Formula, Symmetry, Case, Functional, Ionization energy [eV]
In2AlP2As, P3m1, "(11-20) surface, 8.3 Å film", LDA, 5.36
AgCoO2, R-3m, "(11-20) surface, 8.5 Å film", PBEsol, 4.52